HSE06 hybrid DFT gives Pt2PdB(110) surface (Cmcm, orthorhombic) (9.7 Å film) a density of states N(E) averaged over approximately EF ± 0.2 eV of 0.398 states/eV per atom.